Simulation summary

Mg6LaCu2 in No. 123, Mn dopant on a Cu site (Mn_{Cu}), 25% Mn doping / HSE / total spin magnetic moment of the cell 3.802 Bohr magnetons / maximum site-projected spin moment 4.314 Bohr magnetons
ordered Mg0.25Cd0.75Te in No. 121, In dopant on a Cd site (In_{Cd}) (site 1 of 2), 1 out of 12 / r2SCAN+rVV10 (remark: doubtful) / total spin magnetic moment of the cell 0.499 Bohr magnetons / maximum site-projected spin moment 0.130 Bohr magnetons
CsSr2Nb3O10 in P4/mmm, Mo substituting for Nb (6-fold site), 1 in 6 / HSE (remark: doubtful) / total spin magnetic moment of the cell 0.500 Bohr magnetons / maximum site-projected spin moment 0.332 Bohr magnetons
α-cristobalite GeO2 in P41212, neutral Ge vacancy, 24-atom cell / r²SCAN / total spin magnetic moment of the cell 4 Bohr magnetons / maximum site-projected spin moment 0.857 Bohr magnetons
In3AlSe6 in Cm, Zr substituting for In (4-fold site), 1 in 12 / r2SCAN+rVV10 (remark: doubtful) / total spin magnetic moment of the cell 0.413 Bohr magnetons / maximum site-projected spin moment 0.070 Bohr magnetons
Sc2MnTiO6 in R3, Bi substituting for Ti, 1 in 4 / r2SCAN+rVV10 / total spin magnetic moment of the cell 19 Bohr magnetons / maximum site-projected spin moment 4.192 Bohr magnetons
Zr3GeO8 in I-42m, Li substituting for Zr (8-fold site), 1 in 6 / TASK / total spin magnetic moment of the cell 3.001 Bohr magnetons / maximum site-projected spin moment 0.542 Bohr magnetons
MoCoGa in No. 216, Mn dopant on a Co site (Mn_{Co}), 1 out of 8 / GGA-PBEsol (remark: doubtful: the moment doesn't fit the electron count, so bands are partly filled on this k-mesh) / total spin magnetic moment of the cell 0.524 Bohr magnetons / maximum site-projected spin moment 0.348 Bohr magnetons
MgZnMo2N4 in No. 164, neutral Mo-site vacancy (V_{Mo}), 32-site supercell / SCAN (remark: doubtful: the moment doesn't fit the electron count, so bands are partly filled on this k-mesh) / total spin magnetic moment of the cell 0.624 Bohr magnetons / maximum site-projected spin moment 0.175 Bohr magnetons
HfSnSe2Te2 in No. 164, vanadium dopant on a Hf site, 1 out of 4 / r2SCAN+rVV10 (remark: doubtful) / total spin magnetic moment of the cell 1.884 Bohr magnetons
Zn2TiO4 in Imma, neutral Ti vacancy, 28-atom cell / r²SCAN / total spin magnetic moment of the cell 4 Bohr magnetons / maximum site-projected spin moment 0.678 Bohr magnetons
K4OBr2 in No. 139, S dopant on a Br site (S_{Br}), 1 out of 10 / GGA-PBEsol / total spin magnetic moment of the cell 1 Bohr magnetons / maximum site-projected spin moment 0.198 Bohr magnetons
In3GaAs3Sb in No. 160, Fe dopant on a Ga site (Fe_{Ga}), 1 out of 4 / r2SCAN+rVV10 (remark: doubtful: the moment doesn't fit the electron count, so bands are partly filled on this k-mesh) / total spin magnetic moment of the cell 4.63 Bohr magnetons / maximum site-projected spin moment 3.479 Bohr magnetons
wolframite-type gallium orthotantalate in No. 13, Al dopant on a Ta site (Al_{Ta}), 1 out of 4 / r2SCAN-L / total spin magnetic moment of the cell 2 Bohr magnetons / maximum site-projected spin moment 0.577 Bohr magnetons
MnPd7 in No. 225, neutral Pd-site vacancy (V_{Pd}) (next to 12 Pd), 32-site supercell / HSE12 (remark: not the ground state; doubtful) / total spin magnetic moment of the cell 28.14 Bohr magnetons
orthorhombic perovskite ScVO3, neutral vanadium-site vacancy (v_{V}), 40-site supercell / GGA-PBEsol / total spin magnetic moment of the cell 11 Bohr magnetons / maximum site-projected spin moment 1.378 Bohr magnetons